First-principles data

## Sc in the Σ5 (001) twist grain boundary of BCC Mo, Γ = 1/0.99 atoms/nm²
r²SCAN results
remark: only its sign was checked against measurements
Δ(2γ_int) per solute atom in the Rice-Wang model, solute in the as-cleaved position (negative = embrittling): -1.01 eV
areal change in separation energy caused by the solute, with no solute rearrangement to other sites on the fracture surface: -0.16 J/m2

## clean Ta(110) single-crystal surface, ordered monolayer of the sulfonic acid C6H6O3S (R-SO3H → RSO3* + ½ H2, R = phenyl), 3.72 × 10¹⁴ molecules/cm², 2 per cell
rev-vdW-DF2 results
remark: not checked against measurements
work function of the bare surface: 5.02 eV

## aqueous reaction CH3C(O)OOH + H12OSi6 (SMILES O[SiH]1[SiH2][SiH2][SiH2][SiH2][SiH2]1) → CH3COOH + H12O2Si6 (SMILES O[SiH]1O[SiH2][SiH2][SiH2][SiH2][SiH2]1), pure water as a continuum only, non-dissociated solutes at 1 mol/L
DLPNO-CCSD(T)/CBS//B3LYP-D4 plus ωB97M-V/SMD solvation results
remark: checked against only a few measurements
Gibbs free energy change for the reaction at 25 °C: -521.8 kJ/mol

## gaseous SnMe3(OH), name: hydroxotrimethyltin
binary-encounter-Bethe (BEB) theory on G0W0 levels//ωB97X-D3(BJ) results
remark: not checked against measurements
total ionisation cross section σ_ion for 12 eV electrons: 0.524 Å²
total ionisation cross section σ_ion for 15 eV electrons: 2.02 Å²
total ionisation cross section σ_ion for 20 eV electrons: 5.76 Å²
total ionisation cross section σ_ion for 30 eV electrons: 10.9 Å²
total ionisation cross section σ_ion for 50 eV electrons: 15.0 Å²
total ionisation cross section σ_ion for 70 eV electrons: 15.7 Å²

## HfZrO4 (space group Pc), vacancy of O next to interstitial H, on the O site with 2 Hf + 2 Zr neighbours at a mean 2.19 Å, net spin 1 μB at charge 0 and 0 μB at charge -1, in a metastable form at charge 0
HISS results
remark: one charge is never the lowest (negative U); such values missed their lab check
vertical optical ionization energy, electron to the conduction band, initial charge state -1: 2.18 eV

## bare (001)-oriented monoclinic HfO2 surface, ordered monolayer of the thiol C6HF5S (R-SH → RS* + H*, R = pentafluorophenyl, H* on a surface anion), 2.53 × 10¹⁴ molecules/cm², 2 per cell
rev-vdW-DF2 results
remark: includes a rearrangement of the surface
⟨N_bonds⟩ (molecule–surface): 1 per molecule
average S–Hf bond length (molecule–surface): 2.54 Å

## the aqueous cleavage of the Sc-N bond of ScCl2(H2O)-NHSc(OH)2(H2O) (a cluster model of ScN) by acid hydrolysis with H3O⁺, 3 further explicit waters, etchant at 1 mol/L, hydrolysis
LC-ωPBE-D3(BJ)/SMD//B3LYP-D4 results
remark: this method missed its lab check; the change with temperature is unreliable; the metal has fewer neighbors than in many solids, so may react far more easily than its film; the metal may hold too few waters; ωB97M-V's barriers on metals are below measured ones; forms with a further bridge, which can be much lower, were left out
base-10 logarithm of the per-bond Eyring rate in s⁻¹ at 80 °C and an etchant concentration of 1 mol L⁻¹: 2.8
base-10 logarithm of the per-bond Eyring rate in s⁻¹ at 160 °C and an etchant concentration of 1 mol L⁻¹: 4.5

## (111) face of silicon with one hydrogen atom chemisorbed on every outermost atom, reaction Si-H* + Ti(NMe2)4 → Si-Ti(NMe2)3* + HNMe2 (ligand exchange on a hydrogen-ended surface), computational cell spanning 1.15 nm^2
r²SCAN+rVV10 results
remark: not checked against measurements
binding energy of the reactant to the surface (negative if bound): -0.57 eV
E(separated products) − E(separated reactants): 0.03 eV

## monoclinic ZrO2 (space group P21/c), Cl on O's site next to Si on Zr's site, charge 0, spin 1/2, on the O site with 3 Zr at a mean 2.09 Å, about C1 symmetry
HSE results
remark: this charge is never the stable one
total chlorine spin population: 0.01 electrons
total oxygen spin population: 0.29 electrons
total silicon spin population: 0.00 electrons
total zirconium spin population: 0.70 electrons

## gas-phase ion-pair formation e⁻ + As(NEtMe)2(OH) → As(NEtMe)2⁺ + OH⁻ + e⁻
B2GP-PLYP-D3(BJ)//ωB97X-D3(BJ) results
remark: not checked against measurements
reaction threshold energy from thermochemistry at 0 K: 7.47 eV

## amorphous Ga-Zn oxide (Ga:Zn = 1:5), O atom (bonded to 4 Zn; 3.24 Å from the defect) at an O vacancy (charge 0; the missing O was bonded to 4 Zn; nearest metals Zn at 1.6 Å, Zn at 1.7 Å, Zn at 1.7 Å, Zn at 2.0 Å and Zn at 3.1 Å)
r²SCAN results
remark: not checked against measurements; a learned potential made the glass; with the core hole its sign may differ
initial-state ΔBE(O 1s) vs. the O mean in the defect-free film: 0.03 eV
initial-state chemical shift of the O 1s XPS binding energy from the same atom's defect-free value: 0.02 eV

## amorphous Ga-Zn oxide (Ga:Zn = 2:1), Ga atom (bonded to 5 O; to 4 O without the defect; 3.71 Å from the defect) at interstitial H (charge -1; as H on metal; nearest metals Ga at 1.5 Å, Ga at 2.6 Å, Ga at 2.8 Å, Ga at 3.1 Å and Zn at 3.1 Å)
LAK on r²SCAN geometries results
remark: such values missed their lab check; a learned potential made the glass; usually not the lowest form at this charge; includes a lasting rearrangement of the glass
⁷¹Ga quadrupole coupling constant (C_Q): -7.8 MHz

## hexagonal wurtzite ZnO(0001) hydroxylated to 5.6 bridging OH per nm², etch step *Zn + *OH + HF(g) + NH3(g) → *Zn-F + H2O(g) + NH3(g) (HF turning OH into H2O, with NH3 as the proton's relay), lateral cell size: 1.08 nm²
rev-vdW-DF2//r²SCAN+rVV10 results
remark: not checked against measurements; a higher saddle may lie on the way; a lower path may exist; the polar slab has an unscreened field; the saddle covers only a later part of the step
E_act (measured from the beginning of the reaction pathway): 0.01 eV
transition state energy E_TS referenced to the free reactants: -1.82 eV

## C absorbed interstitially just beneath the TiSi(210) surface with Si/Ti termination, axes b < c < a, 1.0 C atoms/nm², most stable site 2.15 to 4.3 Å deep
r²SCAN+rVV10 on rescaled rev-vdW-DF2 geometries results
remark: the same calculation in rev-vdW-DF2 missed its lab check on pure metals
C absorption energy relative to CH4(g) − 2 H2(g) (negative if exothermic): 2.52 eV
energy relative to the adsorbed state C*: 0.06 eV

## Zr-for-W substitution in amorphous Ru46W28N26, unweighted average over sites
RPBE on r²SCAN geometries results
remark: not checked against measurements; a learned potential made the glass; only 2 sites gave a value; sites were chosen for an easy hop of the host's atom
E_b(solute–V_W), neighbouring pair, positive for attraction: -0.12 eV
E_m (hop into adjacent W vacancy): 0.71 eV
Q − Q_self for the vacancy hop, with W as the self-diffusing atom (barrier difference less binding): -0.48 eV

## reaction Ru(Me-amd)2(CO)2* + O* → Ru(Me-amd)2(CO)* + CO2* on Ru(10-15) precovered with 5.9 O per nm², 1.69 nm² cell, Me-amd: N,N'-dimethylacetamidinate
harmonic transition-state theory on r²SCAN+rVV10//rev-vdW-DF2 results
remark: the same calculation in rev-vdW-DF2 missed its lab check on clean surfaces' barriers; the layer rearranges into a higher form than its reference, and a lower one may exist; the search may have missed a lower arrangement of the layer; the barrier may be too low, as DFT didn't follow the whole path; DFT didn't follow the whole path; may be too fast, as any rise to the separated fragments isn't counted
log10 k_fwd (s⁻¹ per site, unit coverages) at 200 °C: -5.7
log10 k_fwd (s⁻¹ per site, unit coverages) at 300 °C: -2.5
log10 k_fwd (s⁻¹ per site, unit coverages) at 400 °C: -0.3